| Crystal | Theory | Remark | Result |
|---|---|---|---|
| Ca/h-BN free-standing monolayer with a pentagon-heptagon grain boundary, tilt angle 21.8°, homoelemental N-N bonds (one Ca atom) | r2SCAN+rVV10 | this method missed its lab check | adsorption energy at the most stable site, relative to the isolated atom (positive = bound) 2.37 eV; saddle-point energy for permeation relative to the free atom 1.79 eV; energy relative to bulk Ca at its deepest site -0.13 eV; energy relative to bulk Ca at the transition state for passing through 4.02 eV; energy relative to an adatom on the pristine sheet at its deepest site -2.18 eV; ΔETS for passing through the sheet (ref. adatom on pristine sheet) 1.98 eV |
| single Sr atom on suspended single-layer 1H-MoS2 with one V_S in the top face | RPBE on r2SCAN+rVV10 geometries | the same calculation in r2SCAN+rVV10 missed its lab check | adsorption energy at the most stable site, relative to the isolated atom (positive = bound) 3.12 eV; energy relative to an adatom on the pristine sheet at its deepest site -2.57 eV |
| one Re atom on free-standing monolayer h-BN with a single N vacancy | RPBE on r2SCAN+rVV10 geometries | the same calculation in r2SCAN+rVV10 missed its lab check; a second code binds it more weakly | adsorption energy at the most stable site, relative to the isolated atom (positive = bound) 4.75 eV; saddle-point energy for permeation relative to the free atom -0.96 eV |
| one Ru atom on a perfect, vacancy-free 1T-TiS2 ML sheet (freestanding) | RPBE on r2SCAN+rVV10 geometries | the same calculation in r2SCAN+rVV10 missed its lab check | adsorption energy at the most stable site, relative to the isolated atom (positive = bound) 4.65 eV; saddle-point energy for permeation relative to the free atom -3.07 eV |